- Al2Zr3O6(BO3)2 (R-3): r2SCAN shear modulus 90 GPa, modulus of elasticity in tension 230 GPa
- NbVB2 (Amm2, orthorhombic): r2SCAN shear modulus 216 GPa, modulus of elasticity in tension 514 GPa
- Th3Ni3Sb4 (I-43d, cubic): r2SCAN shear modulus 69 GPa, modulus of elasticity in tension 171 GPa
- pyrite-type CdS2 (Pa-3): r2SCAN shear modulus 26 GPa, modulus of elasticity in tension 70 GPa
- Zn2BiSb3 (P2_1/c, monoclinic): r2SCAN shear modulus 22 GPa, modulus of elasticity in tension 56 GPa
- LiIn3Ta2O6 (P6_3/mcm, hexagonal): r²SCAN+rVV10 shear modulus 28 GPa, modulus of elasticity in tension 75 GPa
- Nb8Re2O7 (P4/mmm, tetragonal): r2SCAN shear modulus 137 GPa, modulus of elasticity in tension 351 GPa
- RbBaP (P-42_1m, tetragonal): r²SCAN+rVV10 shear modulus 6 GPa, modulus of elasticity in tension 17 GPa
- Sc4Pt3AuHg4 (P4mm, tetragonal): r2SCAN shear modulus 47 GPa, modulus of elasticity in tension 126 GPa
- ScSnS3 (P3_112, trigonal): r2SCAN shear modulus 28 GPa, modulus of elasticity in tension 68 GPa
- Sc6O5N (Pmmm, orthorhombic): r2SCAN shear modulus 125 GPa, modulus of elasticity in tension 309 GPa
- Ca5Mg12Al12 (I-43m, cubic): r2SCAN shear modulus 34 GPa, modulus of elasticity in tension 84 GPa
- MnTiSe2 (P-6m2, hexagonal): r2SCAN shear modulus 31 GPa, modulus of elasticity in tension 82 GPa
- V2O3F (P4/m, tetragonal): r²SCAN+U shear modulus 36 GPa, modulus of elasticity in tension 95 GPa
- Li2CuVSe2S2 (Pmn2_1, orthorhombic): r2SCAN shear modulus 13 GPa, modulus of elasticity in tension 34 GPa
- ScNbSn (I4/mmm, tetragonal): r2SCAN shear modulus 25 GPa, modulus of elasticity in tension 70 GPa
- BaY6Si3B6O24F2 (P3m1, trigonal): r2SCAN shear modulus 72 GPa, modulus of elasticity in tension 187 GPa
- Rb2TlBi3 (P-3m1, trigonal): r²SCAN+rVV10 shear modulus 9 GPa, modulus of elasticity in tension 22 GPa
- Bi3Al5O12 (Ia-3d, cubic): r2SCAN shear modulus 88 GPa, modulus of elasticity in tension 225 GPa
- WCoPt (Imm2): r2SCAN shear modulus 125 GPa, modulus of elasticity in tension 325 GPa
- ZnInN2 (I-42d, tetragonal): r²SCAN+rVV10 shear modulus 34 GPa, modulus of elasticity in tension 95 GPa
- CsTlZrTe2Se (P2_1/c, monoclinic): r2SCAN shear modulus 5 GPa
- TaOBr3 (P4_2/mnm, tetragonal): r²SCAN+rVV10 shear modulus 17 GPa, modulus of elasticity in tension 42 GPa
- CuAuSiSe3 (Cc): r²SCAN+rVV10 shear modulus 23 GPa, modulus of elasticity in tension 57 GPa